We ran optB88-vdW on Ru3Ge2 (space group P-3m1) and found that its DOS near EF (about ±0.2 eV) is 1.315 states/eV per atom.
When Rh3Re (space group P63/mmc) is calculated with DFT (LDA), the DOS near EF (about ±0.2 eV) is 1.121 states/eV per atom.
We ran mBEEF on Rh5Zn (space group P4/mmm) (+2.4% biaxial strain in the (001) plane) and found that its DOS near EF (about ±0.2 eV) is 1.219 states/eV per atom, its ΔE vs. the undeformed cell is 16.85 meV atom⁻¹ and its average in-plane normal stress (+ tensile, − compressive) is 8.285 GPa.
We ran DFT (r2SCAN) on Zr3HfC4 (space group I4/mmm) and found that its DOS near EF (about ±0.2 eV) is 0.123 states/eV per atom.
We ran DFT (LDA) on PdNi2Al (space group P4/mmm) (at 5 GPa) and found that its DOS near EF (about ±0.2 eV) is 1.110 states/eV per atom, its mean Fermi velocity ⟨vF⟩ is 2.362 10⁵ m/s, its spin polarization ratio near the Fermi energy is -4.33 % and its maximum local spin moment is 0.049 μB.
We ran hybrid DFT (HSE06) on Pt6MoTi (space group P4/mmm) and found that its DOS near EF (about ±0.2 eV) is 0.391 states/eV per atom, its spin polarization ratio near the Fermi energy is 69.24 % and its maximum local spin moment is 1.750 μB.
We ran hybrid DFT (HSE06) on GaPt5P (space group P4/mmm) (fixed Pt5SnP cell) and found that its DOS near EF (about ±0.2 eV) is 0.124 states/eV per atom.
We ran DFT (r2SCAN) on LaZrCo2Ga2 (space group P-3m1) and found that its DOS near EF (about ±0.2 eV) is 0.717 states/eV per atom.
When SnCuHf2 (space group P4/mmm) is calculated with optPBE-vdW, the DOS near EF (about ±0.2 eV) is 0.788 states/eV per atom and the mean Fermi velocity ⟨vF⟩ is 3.725 10⁵ m/s.
When Nb2ZrSe4Te2 (space group P3m1) is calculated with rVV10, the DOS near EF (about ±0.2 eV) is 0.643 states/eV per atom, the shear modulus (VRH average) is 23.07 GPa, the Hill-averaged Young's modulus is 57.41 GPa, the elastic stiffness c11 is 96.26 GPa, the elastic stiffness c12 is 23.09 GPa and the elastic stiffness c13 is 16.74 GPa.
When ReHf (space group Pm-3m) is calculated with DFT (LDA), the DOS near EF (about ±0.2 eV) is 0.716 states/eV per atom, the mean Fermi velocity ⟨vF⟩ is 6.913 10⁵ m/s, the intraband plasma frequency ωp (isotropic average) is 7.670 eV and the directionally averaged resistivity–mean free path product is 6.971 10⁻¹⁶ Ω m².
We ran DFT (r2SCAN) on Y2ZnIn (space group P4/mmm) (-1.2% uniaxial strain along [001]) and found that its DOS near EF (about ±0.2 eV) is 0.631 states/eV per atom, its mean Fermi velocity ⟨vF⟩ is 3.718 10⁵ m/s, its ΔE vs. the undeformed cell is 0.470 meV atom⁻¹ and its uniaxial stress σ (positive in tension) is -0.691 GPa.
We ran DFT (LDA) on AuV4SiC2 (space group P-6m2) and found that its DOS near EF (about ±0.2 eV) is 0.635 states/eV per atom.
We ran WC on MoSi2-type Au2Al and found that its DOS near EF (about ±0.2 eV) is 0.235 states/eV per atom and its mean Fermi velocity ⟨vF⟩ is 11.61 10⁵ m/s.
We ran PBEsol+SOC on Ni4HgCa (space group F-43m) and found that its DOS near EF (about ±0.2 eV) is 1.278 states/eV per atom and its maximum local spin moment is 0.049 μB.
We ran DFT (r2SCAN) on Al2In2N3Sb (space group Cm) and found that its DOS near EF (about ±0.2 eV) is 0.164 states/eV per atom.